Computed values

Au2HfAl (Fm-3m); DFT (PBEsol); mass per unit volume: 14.23 g/cc; energy relative to competing phases: 33 meV atom⁻¹; DOS at the Fermi level: 0.28 per eV per atom
triclinic Hf12O23 (P1); DD-r²SCANH with spin-orbit coupling; computed E_gap: 3.42 eV